Simulation summary

Task: estimate the PET-OMat-S (machine-learned potential) result for Mn3Fe8Si5 (Pm-3m, No. 221).
Answer: formation energy -0.4 eV/atom

Q: What does r²SCAN+D3(BJ) give for NbWS3Se (Pm, No. 6)?
A: The formation energy is -1.1 eV/atom.

Task: estimate the DFT (r2SCAN) result for Nb2Pt3 (Immm, No. 71).
Answer: formation energy -0.7 eV/atom

Task: estimate the hybrid DFT (HSE06) result for La2H5 (I41/amd) (remark: doubtful: it includes the strain energy of another functional's geometry).
Answer: formation energy -0.7 eV/atom

Q: What does DFT (LDA) give for MgGa2SiN4 (I-42m) (remark: doubtful: it includes the strain energy of another functional's geometry)?
A: The formation energy is -1.1 eV/atom.

Task: estimate the SevenNet-l3i5 (machine-learned potential) result for Sr4NiPd3In4 (Pm, No. 6).
Answer: formation energy -0.6 eV/atom

Q: What does RPA@r²SCAN give for SrHBr2 (Pm, No. 6)?
A: The formation energy is -1.9 eV/atom.

Q: What does DFT (r2SCAN) give for ordered Cu2ZnSi0.5Ge0.5Se4 (Amm2, No. 38)?
A: The formation energy is -0.5 eV/atom.

Task: estimate the vdW-DF-cx result for Sn2PtS6 (C2/m, No. 12) (remark: doubtful: it includes the strain energy of another functional's geometry).
Answer: formation energy -0.5 eV/atom

Q: What does r²SCAN+SOC give for Rh3Cu4 (I4/mmm, No. 139) (remark: doubtful: it includes the strain energy of another functional's geometry)?
A: The formation energy is 0.0 eV/atom.

Task: estimate the DFT (r2SCAN) result for Nb3WMo2 (Imma).
Answer: formation energy -0.1 eV/atom

Q: What does rev-vdW-DF2 give for Cs2TaBr6 (Fm-3m, No. 225) (remark: doubtful: it includes the strain energy of another functional's geometry)?
A: The formation energy is -1.6 eV/atom.

Q: What does hybrid DFT (HSE06) give for NbMoCo4 (P-3m1) (remark: doubtful: it includes the strain energy of another functional's geometry)?
A: The formation energy is 0.1 eV/atom.

Task: estimate the r²SCAN-L result for CrRu2Zn (P4/mmm, No. 123) (remark: doubtful: it includes the strain energy of another functional's geometry).
Answer: formation energy 0.0 eV/atom

Task: estimate the hybrid DFT (HSE06) result for ScZr3Cu4 (P4/mmm) (remark: doubtful: it includes the strain energy of another functional's geometry).
Answer: formation energy -0.1 eV/atom

Task: estimate the DFT-PBEsol result for GaS (Pnnm, No. 58).
Answer: formation energy -0.6 eV/atom
In the lab, GaS (P63/mmc) shows a formation enthalpy of -50 kcal/mol (298 K).